{"formula": "bismuth cluster (n = 4) on a bare AlN(10-10) substrate", "case": "unreacted with the surface", "xc": "HSE06+D3(BJ)//r²SCAN+rVV10", "remark": "the same calculation in r2SCAN+rVV10 missed its lab check", "energy of the heaped or upright form less the flat-lying form [eV]": 1.14}
{"formula": "Co_4 cluster adsorbed on Ir(111)", "case": "unreacted with the surface", "xc": "RPBE", "remark": "the same calculation in r2SCAN+rVV10 missed its lab check", "energy of the heaped or upright form less the flat-lying form [eV]": 0.62}
{"formula": "Mn_4 cluster adsorbed on Ru(0001)", "case": "unreacted with the surface", "xc": "r²SCAN+rVV10", "remark": "this method missed its lab check", "energy of the heaped or upright form less the flat-lying form [eV]": 1.88}
{"formula": "4-atom Ir cluster on bare β-Si3N4(0001)", "case": "unreacted with the surface", "xc": "HSE06+D3(BJ)//r²SCAN+rVV10", "remark": "the same calculation in r2SCAN+rVV10 missed its lab check; its magnetic state differs between methods; the surface is metastable, as it has a lower form", "energy of the heaped or upright form less the flat-lying form [eV]": 0.19}
{"formula": "cluster of 5 Ni atoms on a WSe2 monolayer", "case": "unreacted with the surface", "xc": "r²SCAN+rVV10", "remark": "this method missed its lab check; rests on an intact structure that is metastable against reacting with the surface; the flat form isn't level", "energy of the heaped or upright form less the flat-lying form [eV]": -0.90}
{"formula": "cluster of 2 silver atoms on an octahedrally coordinated (1T) HfS2 monolayer", "case": "unreacted with the surface", "xc": "PBEsol", "remark": "the same calculation in r2SCAN+rVV10 missed its lab check", "energy of the heaped or upright form less the flat-lying form [eV]": 0.26}
{"formula": "Ag_6 on clean Ta-terminated θ-TaN(0001)", "case": "unreacted with the surface", "xc": "RPBE", "remark": "the same calculation in r2SCAN+rVV10 missed its lab check", "energy of the heaped or upright form less the flat-lying form [eV]": 0.69}
{"formula": "adsorbed copper cluster of 6 atoms on clean α-MoO3(010)", "case": "unreacted with the surface", "xc": "rev-vdW-DF2", "remark": "the same calculation in r2SCAN+rVV10 missed its lab check; may include a change of the surface itself", "energy of the heaped or upright form less the flat-lying form [eV]": 0.11}
{"formula": "a 5-atom Pt cluster on bare β-Mo2N(001)", "case": "unreacted with the surface", "xc": "PBEsol", "remark": "the same calculation in r2SCAN+rVV10 missed its lab check", "energy of the heaped or upright form less the flat-lying form [eV]": 1.27}
{"formula": "a 2-atom Ti cluster on bare α-Al2O3(0001)", "case": "unreacted with the surface", "xc": "PBEsol", "remark": "the same calculation in r2SCAN+rVV10 missed its lab check", "energy of the heaped or upright form less the flat-lying form [eV]": 1.69}
{"formula": "a 2-atom Co cluster on α-cristobalite SiO2(101) with 4.9 F per nm²", "case": "unreacted with the surface", "xc": "PBEsol", "remark": "the same calculation in r2SCAN+rVV10 missed its lab check; the flat form isn't level", "energy of the heaped or upright form less the flat-lying form [eV]": 0.42}
{"formula": "a 6-atom Ti cluster on TiN(111), with a full layer of O in the places of the next N", "case": "unreacted with the surface", "xc": "RPBE", "remark": "the same calculation in r2SCAN+rVV10 missed its lab check; its magnetic state differs between methods; an idealized termination", "energy of the heaped or upright form less the flat-lying form [eV]": 0.00}
{"formula": "cluster of 5 Mo atoms on a MoTe2 monolayer", "case": "unreacted with the surface", "xc": "r²SCAN+rVV10", "remark": "this method missed its lab check; the flat form isn't level", "energy of the heaped or upright form less the flat-lying form [eV]": -1.52}
{"formula": "a 4-atom Ru cluster on bare ZrN(100)", "case": "unreacted with the surface", "xc": "RPBE", "remark": "the same calculation in r2SCAN+rVV10 missed its lab check", "energy of the heaped or upright form less the flat-lying form [eV]": -0.03}
{"formula": "cluster of 3 Ni atoms on a MoSe2 monolayer", "case": "unreacted with the surface", "xc": "PBEsol", "remark": "the same calculation in r2SCAN+rVV10 missed its lab check; rests on an intact structure that is metastable against reacting with the surface", "energy of the heaped or upright form less the flat-lying form [eV]": 0.89}
{"formula": "silver cluster (n = 5) on a bare GaN(10-10) substrate", "case": "unreacted with the surface", "xc": "r²SCAN+rVV10", "remark": "this method missed its lab check", "energy of the heaped or upright form less the flat-lying form [eV]": 0.27}
{"formula": "a 4-atom Cu cluster on bare wurtzite ZnO(10-10)", "case": "unreacted with the surface", "xc": "rev-vdW-DF2", "remark": "the same calculation in r2SCAN+rVV10 missed its lab check; the flat form isn't level", "energy of the heaped or upright form less the flat-lying form [eV]": 0.39}
{"formula": "graphene-supported Pd_6 cluster", "case": "unreacted with the surface", "xc": "r²SCAN+rVV10", "remark": "this method missed its lab check", "energy of the heaped or upright form less the flat-lying form [eV]": -1.87}
{"formula": "Sb_5 cluster adsorbed on Ta(110)", "case": "unreacted with the surface", "xc": "RPBE", "remark": "the same calculation in r2SCAN+rVV10 missed its lab check", "energy of the heaped or upright form less the flat-lying form [eV]": 4.53}
{"formula": "Pt cluster of 6 atoms on the Si(111) surface, each top Si site bearing a single CH3", "case": "unreacted with the surface", "xc": "rev-vdW-DF2", "remark": "the same calculation in r2SCAN+rVV10 missed its lab check; may include a change of the surface itself; a larger cell may hold a lower, longer shape; rests on an intact structure that is metastable against reacting with the surface", "energy of the heaped or upright form less the flat-lying form [eV]": -0.17}
{"formula": "cluster of 6 Ir atoms on a WS2 monolayer", "case": "unreacted with the surface", "xc": "r²SCAN+rVV10", "remark": "this method missed its lab check", "energy of the heaped or upright form less the flat-lying form [eV]": -1.29}
{"formula": "Mo_3 adsorbed on a 2D h-BN monolayer", "case": "unreacted with the surface", "xc": "r²SCAN+rVV10", "remark": "this method missed its lab check", "energy of the heaped or upright form less the flat-lying form [eV]": 0.52}
{"formula": "Ag_6 cluster adsorbed on Pt(111)", "case": "unreacted with the surface", "xc": "RPBE", "remark": "the same calculation in r2SCAN+rVV10 missed its lab check", "energy of the heaped or upright form less the flat-lying form [eV]": 0.48}
{"formula": "Mn_6 cluster adsorbed on W(110)", "case": "unreacted with the surface", "xc": "PBEsol", "remark": "the same calculation in r2SCAN+rVV10 missed its lab check", "energy of the heaped or upright form less the flat-lying form [eV]": 1.18}
{"formula": "a 6-atom Au cluster on Ti(0001)", "case": "unreacted with the surface", "xc": "PBEsol", "remark": "the same calculation in r2SCAN+rVV10 missed its lab check; the program warned about an electronic state; the slab's magnetism may be an artefact", "energy of the heaped or upright form less the flat-lying form [eV]": 1.43}
{"formula": "Al_4 cluster on H-terminated 4H-SiC(0001) (one H per top-layer Si atom)", "case": "unreacted with the surface", "xc": "HSE06+D3(BJ)//r²SCAN+rVV10", "remark": "the same calculation in r2SCAN+rVV10 missed its lab check; a larger cell may hold a lower, longer shape; the program warned about an electronic state", "energy of the heaped or upright form less the flat-lying form [eV]": 0.64}
{"formula": "a 6-atom Rh cluster on monolayer MoS2", "case": "unreacted with the surface", "xc": "rev-vdW-DF2", "remark": "the same calculation in r2SCAN+rVV10 missed its lab check; the flat form isn't level", "energy of the heaped or upright form less the flat-lying form [eV]": -0.41}
{"formula": "tin cluster (n = 4) on a bare MgO(100) substrate", "case": "unreacted with the surface", "xc": "rev-vdW-DF2", "remark": "the same calculation in r2SCAN+rVV10 missed its lab check; the flat form isn't level", "energy of the heaped or upright form less the flat-lying form [eV]": 1.55}
{"formula": "titanium cluster (n = 6) on a bare TiC(100) substrate", "case": "unreacted with the surface", "xc": "r²SCAN+rVV10", "remark": "this method missed its lab check; a larger cell may hold a lower, longer shape; rests on an intact structure that is metastable against reacting with the surface", "energy of the heaped or upright form less the flat-lying form [eV]": 0.35}
{"formula": "silver cluster (n = 6) on a bare InP(110) substrate", "case": "unreacted with the surface", "xc": "r²SCAN+rVV10", "remark": "this method missed its lab check; a larger cell may hold a lower, longer shape", "energy of the heaped or upright form less the flat-lying form [eV]": 0.02}
{"formula": "a 5-atom Ta cluster on bare TaC(100)", "case": "unreacted with the surface", "xc": "PBEsol", "remark": "the same calculation in r2SCAN+rVV10 missed its lab check", "energy of the heaped or upright form less the flat-lying form [eV]": 0.03}
{"formula": "Al_4 on clean W-terminated WC(0001)", "case": "unreacted with the surface", "xc": "PBEsol", "remark": "the same calculation in r2SCAN+rVV10 missed its lab check; a larger cell may hold a lower, longer shape", "energy of the heaped or upright form less the flat-lying form [eV]": 1.66}